1. WMoSe4 (Pmma): r²SCAN+rVV10 energy above competing phases -1 meV/atom
2. RuRh8 (No. 139): r²SCAN energy above competing phases 9 meV/atom, cohesive energy 5.51 eV/atom, states at Fermi level 1.19 per eV per atom
3. La(OH)3·H2O (No. 6): r²SCAN+D4 energy above competing phases 47 meV/atom
4. Lu2ThS4 (No. 10): r²SCAN energy above competing phases 30 meV/atom, states at Fermi level 0.36 per eV per atom
5. Al2Ta4O13 (No. 12): GGA-PBE energy above competing phases 15 meV/atom
6. LaMnGa2Al (No. 119): r²SCAN energy above competing phases 39 meV/atom, states at Fermi level 0.39 per eV per atom
7. BaBiTeS2 (Pm): r²SCAN+rVV10 energy above competing phases 60 meV/atom
8. Cs3MnFeS4 (P1): GGA-PBE energy above competing phases -14 meV/atom
9. (PBrCl2)(POBr3) (No. 2): r²SCAN+D4 energy above competing phases 24 meV/atom
10. Os2SbAsTe2 (No. 2): r²SCAN energy above competing phases 22 meV/atom
11. sc arsenic: GGA-PBE energy above competing phases 117 meV/atom
12. Ca4Cu3O7 (No. 71): GGA-PBE energy above competing phases 12 meV/atom
13. Be18Al2SiC11 (No. 164): r²SCAN energy above competing phases 18 meV/atom
14. BaCd2Sn2 (No. 139): r²SCAN energy above competing phases 5 meV/atom, states at Fermi level 0.19 per eV per atom
15. LuCuSe2 (P-421m): r²SCAN+D4 energy above competing phases 49 meV/atom
16. (H2O2)(Cl2)2 (No. 5): r²SCAN+D4 energy above competing phases 165 meV/atom
17. Tl2PdBr5Cl (Cm): r²SCAN+rVV10 energy above competing phases 24 meV/atom, cohesive energy 2.65 eV/atom
18. Ca3MgCo2Ni6 (Pm): r²SCAN energy above competing phases 42 meV/atom, states at Fermi level 0.57 per eV per atom
19. MnNH (No. 129): r²SCAN+rVV10 energy above competing phases 84 meV/atom
20. S3O4Cl6 (No. 5): r²SCAN+D4 energy above competing phases 177 meV/atom
21. Li2HfS3 (No. 71): rev-vdW-DF2 energy above competing phases 26 meV/atom
22. InAlP2 (No. 1): r²SCANh energy above competing phases 14 meV/atom
23. Ba2NiH6 (No. 64): r²SCAN energy above competing phases -29 meV/atom
24. Hf9Re3PtSi (P63/mmc): r²SCAN energy above competing phases 44 meV/atom, states at Fermi level 0.38 per eV per atom